1. amorphous multicomponent oxide with In, Ga and Zn cations in a mole ratio of 3:1:2, O atom (bonded to 2 In and 2 Zn at 2.04 to 2.19 Å), defect-free quenched configuration #6: DFT-r2SCAN (remark: such values missed their lab check; a learned potential made the glass) C_Q (e²qQ/h) of ¹⁷O -3.92 MHz, electric field gradient asymmetry parameter 0.47
2. low-density a-InGaZnO₄ (ρ = 4.75 g/cm³), O atom (bonded to 2 Ga and 1 Zn; 3.45 Å from the defect) at interstitial H (charge +1; as a hydroxyl; nearest metals Ga at 2.5 Å, Ga at 2.5 Å, Zn at 2.6 Å, In at 2.9 Å and In at 3.2 Å): DFT-r2SCAN (remark: such values missed their lab check; a learned potential made the glass; the structure isn't a minimum in HSE06) C_Q (e²qQ/h) of ¹⁷O 4.97 MHz, electric field gradient asymmetry parameter 0.68
3. amorphous multicomponent oxide with In, Ga and Zn cations in a mole ratio of 3:2:1, O atom (bonded to 2 In and 1 Ga at 1.85 to 2.25 Å), defect-free quenched configuration #1: r2SCAN with semicore states (remark: such values missed their lab check; a learned potential made the glass) C_Q (e²qQ/h) of ¹⁷O 5.09 MHz
4. amorphous multicomponent oxide with In, Ga and Zn cations in a mole ratio of 4:2:3, O atom (bonded to 2 In and 2 Zn at 1.93 to 2.38 Å), defect-free quenched configuration #1: LAK on r2SCAN geometries (remark: such values missed their lab check; a learned potential made the glass) C_Q (e²qQ/h) of ¹⁷O 2.09 MHz
5. amorphous multicomponent oxide with In, Ga and Zn cations in a mole ratio of 2:2:1, O atom (bonded to 3 In and 1 Ga; 2.94 Å from the defect) at interstitial H (charge -1; as a hydroxyl; nearest metals In at 2.6 Å, In at 2.8 Å, In at 2.9 Å, Ga at 3.0 Å and In at 3.1 Å): DFT-r2SCAN (remark: such values missed their lab check; a learned potential made the glass; the structure isn't a minimum in HSE06; metals trap two of the electrons, and in HSE06 such forms are almost never as stable as charge +1; includes a lasting rearrangement of the glass) C_Q (e²qQ/h) of ¹⁷O 1.54 MHz, electric field gradient asymmetry parameter 0.67
6. amorphous In-Zn oxide (In:Zn = 1:5), O atom (bonded to 1 In and 3 Zn at 1.92 to 2.25 Å) (the higher in coupling of 2 such), defect-free, quenched sample 1: HSE06 on r2SCAN geometries (remark: such values missed their lab check; a learned potential made the glass) C_Q (e²qQ/h) of ¹⁷O -1.64 MHz
7. amorphous multicomponent oxide with In, Ga and Zn cations in a mole ratio of 2:1:2, O atom (bonded to 2 In, 1 Ga and 1 Zn; 3.32 Å from the defect) at an O vacancy (charge +2; the missing O was bonded to 1 In and 2 Ga; nearest metals Ga at 2.6 Å, In at 2.7 Å, Ga at 2.8 Å, Zn at 3.3 Å and Ga at 3.3 Å): LAK on r2SCAN geometries (remark: such values missed their lab check; a learned potential made the glass) C_Q (e²qQ/h) of ¹⁷O 3.00 MHz
8. a-In-Zn-O (cation ratio In:Zn = 1:3), O atom (bonded to 4 Zn; 3.29 Å from the defect) at interstitial H (charge +1; as a hydroxyl; nearest metals Zn at 2.3 Å, Zn at 2.4 Å, Zn at 2.4 Å, Zn at 2.6 Å and Zn at 2.6 Å): LAK on r2SCAN geometries (remark: such values missed their lab check; a learned potential made the glass) C_Q (e²qQ/h) of ¹⁷O -1.22 MHz
9. amorphous multicomponent oxide with In, Ga and Zn cations in a mole ratio of 5:1:3, O atom (bonded to 2 In and 1 Zn at 1.94 to 2.10 Å), defect-free quenched configuration #4: HSE06 on r2SCAN geometries (remark: such values missed their lab check; a learned potential made the glass) C_Q (e²qQ/h) of ¹⁷O 4.25 MHz
10. a-In-Ga-O (cation ratio In:Ga = 3:1), O atom (bonded to 4 In; 3.07 Å from the defect) at an O vacancy holding one H (charge +1; as H on metal; the missing O was bonded to 3 In; nearest metals In at 2.0 Å, In at 2.1 Å, In at 2.2 Å, In at 3.7 Å and In at 3.7 Å): DFT-r2SCAN (remark: such values missed their lab check; a learned potential made the glass) C_Q (e²qQ/h) of ¹⁷O -2.59 MHz, electric field gradient asymmetry parameter 0.60
11. amorphous multicomponent oxide with In, Ga and Zn cations in a mole ratio of 2:1:1, O atom (bonded to 3 In and 1 Zn at 2.02 to 2.21 Å), defect-free quenched configuration #1: LAK on r2SCAN geometries (remark: such values missed their lab check; a learned potential made the glass) C_Q (e²qQ/h) of ¹⁷O 1.83 MHz
12. a-In-Zn-O (cation ratio In:Zn = 2:1), O atom (bonded to 2 In and 2 Zn; 3.45 Å from the defect) at interstitial H (charge +1; as a hydroxyl; nearest metals Zn at 2.7 Å, In at 2.7 Å, In at 2.9 Å, Zn at 3.0 Å and In at 3.2 Å): LAK on r2SCAN geometries (remark: such values missed their lab check; a learned potential made the glass) C_Q (e²qQ/h) of ¹⁷O 3.20 MHz
13. amorphous Ga-Zn oxide (Ga:Zn = 2:1), O atom (bonded to 3 Ga; 2.78 Å from the defect) at interstitial H (charge -1; as H on metal; nearest metals Ga at 1.6 Å, Ga at 1.9 Å, Ga at 2.6 Å, Zn at 2.7 Å and Zn at 3.2 Å): DFT-r2SCAN (remark: such values missed their lab check; a learned potential made the glass; usually not the lowest form at this charge) C_Q (e²qQ/h) of ¹⁷O 5.92 MHz, electric field gradient asymmetry parameter 0.27
14. a-In-Ga-O (cation ratio In:Ga = 1:1), O atom (bonded to 3 Ga; 3.22 Å from the defect) at an O vacancy (charge +2; the missing O was bonded to 2 In and 1 Ga; nearest metals In at 2.1 Å, In at 2.7 Å, Ga at 3.0 Å, Ga at 3.1 Å and Ga at 3.2 Å): HSE06 on r2SCAN geometries (remark: such values missed their lab check; a learned potential made the glass; includes a lasting rearrangement of the glass) C_Q (e²qQ/h) of ¹⁷O 6.47 MHz
15. a-In-Ga-O (cation ratio In:Ga = 1:2), O atom (bonded to 1 In and 2 Ga; 3.78 Å from the defect) at interstitial H (charge -1; as a hydroxyl; nearest metals Ga at 2.5 Å, In at 2.6 Å, Ga at 2.6 Å, In at 2.8 Å and Ga at 2.9 Å): DFT-r2SCAN (remark: such values missed their lab check; a learned potential made the glass; metals trap two of the electrons, and in HSE06 such forms are almost never as stable as charge +1; includes a lasting rearrangement of the glass) C_Q (e²qQ/h) of ¹⁷O 6.28 MHz, electric field gradient asymmetry parameter 0.14
16. amorphous multicomponent oxide with In, Ga and Zn cations in a mole ratio of 1:1:2, O atom (bonded to 2 In and 1 Zn at 1.92 to 2.08 Å), defect-free quenched configuration #3: DFT-r2SCAN (remark: such values missed their lab check; a learned potential made the glass) C_Q (e²qQ/h) of ¹⁷O 4.65 MHz, electric field gradient asymmetry parameter 0.56
17. Ga₂O₃ in the amorphous phase, O atom (bonded to 3 Ga at 1.83 to 1.96 Å), defect-free quenched configuration #1: HSE06 on r2SCAN geometries (remark: such values missed their lab check; a learned potential made the glass) C_Q (e²qQ/h) of ¹⁷O 5.91 MHz
18. In₂O₃ in the amorphous phase, O atom (bonded to 3 In; 3.32 Å from the defect) at an O vacancy holding one H (charge -1; as H on metal; the missing O was bonded to 3 In; nearest metals In at 1.4 Å, In at 1.9 Å, In at 2.3 Å, In at 3.1 Å and In at 3.8 Å): LAK on r2SCAN geometries (remark: such values missed their lab check; a learned potential made the glass; metals trap two of the electrons, and in HSE06 such forms are almost never as stable as charge +1) C_Q (e²qQ/h) of ¹⁷O 3.73 MHz
19. amorphous In-Ga-Zn oxide (In:Ga:Zn = 5:1:6), O atom (bonded to 2 In and 2 Zn; 3.02 Å from the defect) at an O vacancy (charge 0; the missing O was bonded to 3 In and 1 Zn; nearest metals In at 1.5 Å, Zn at 1.8 Å, In at 2.3 Å, In at 2.9 Å and Zn at 3.3 Å): DFT-r2SCAN (remark: such values missed their lab check; a learned potential made the glass) C_Q (e²qQ/h) of ¹⁷O 3.78 MHz, electric field gradient asymmetry parameter 0.64
20. a-Ga-Zn-O (cation ratio Ga:Zn = 5:1), O atom (bonded to 2 Ga and 1 Zn at 1.81 to 2.07 Å), defect-free quenched configuration #2: r2SCAN with semicore states (remark: such values missed their lab check; a learned potential made the glass) C_Q (e²qQ/h) of ¹⁷O -4.29 MHz
21. amorphous multicomponent oxide with In, Ga and Zn cations in a mole ratio of 1:3:6, O atom (bonded to 1 In, 1 Ga and 1 Zn; 3.33 Å from the defect) at interstitial H (charge +1; as a hydroxyl; nearest metals Ga at 2.4 Å, Zn at 2.6 Å, Zn at 2.7 Å, Zn at 2.8 Å and Ga at 3.2 Å): LAK on r2SCAN geometries (remark: such values missed their lab check; a learned potential made the glass) C_Q (e²qQ/h) of ¹⁷O 3.22 MHz
22. a-In-Zn-O (cation ratio In:Zn = 1:1), O atom (bonded to 1 In and 3 Zn; 3.61 Å from the defect) at interstitial H (charge -1; as a hydroxyl; nearest metals Zn at 2.5 Å, In at 2.6 Å, In at 2.7 Å, Zn at 2.8 Å and In at 2.8 Å): DFT-r2SCAN (remark: such values missed their lab check; a learned potential made the glass; it may ionize in a larger cell; metals trap two of the electrons, and in HSE06 such forms are almost never as stable as charge +1; includes a lasting rearrangement of the glass) C_Q (e²qQ/h) of ¹⁷O -2.76 MHz, electric field gradient asymmetry parameter 0.85